According to OFR2, the titanium molybdenum nitride TiMoN₂ (space group Pmm2, #25) has a density of 7.35 g/cc and a density of states at the Fermi level of 0.04 per eV per atom.
At the DFT-r2SCAN level, the magnesium aluminum vanadium oxide MgAlVO₄ (space group Imma, #74) shows a max. atomic moment of 1.52 Bohr magnetons, a net magnetization of 0.00 T and a lowest energy among non-FM spin configurations, referenced to FM of -33 meV per magnetic atom.
At the r²SCAN+rVV10 level, the gold tin fluoride AuSnF₉ (space group P3̄, #147) shows a net magnetization of 0.00 μB/atom.
According to DFT-r2SCAN, LiBTeO₅ (space group Cc, #9) has an ion-clamped dielectric constant (r²SCAN) of 3.51.
According to DFT-r2SCAN, Ho₂ScHfRe₆Ir₂(0001) surface (space group P3m1, #156) has an E_surf of 2.46 J/m2.
At the DFT-HSE06 level, the silver tantalum sulfide Ag₃TaS₄ (space group P4̄3m, #215) shows a formation energy of -0.61 eV per atom.
According to r²SCAN+rVV10, ordered Cs₀.₂₅Rb₀.₇₅CdCl₃ (space group P6̄2c, #190) (NM calculation) has a formation energy of -1.81 eV per atom.
According to r²SCAN+rVV10, the molybdenum indium aluminum antimonide MoIn₁₆Al₁₆Sb₃₁ (space group Cmm2, #35) has a formation energy of -0.14 eV per atom.